Calculations on AgC6F5 (space group Cmcm) with HSE06 hybrid DFT yield a theoretical least direct gap of 4.53 eV and a theoretical band gap with spin-orbit coupling of 3.97 eV.
Calculations on V2FeCo (space group #123) with r2SCAN meta-GGA yield an interband ε2 (0.5 eV) of 68, an interband ε2 (0.75 eV) of 39, an interband ε2 (1 eV) of 33, an interband ε2 (1.25 eV) of 37, an interband ε2 (1.5 eV) of 31 and an interband ε2 (2 eV) of 25.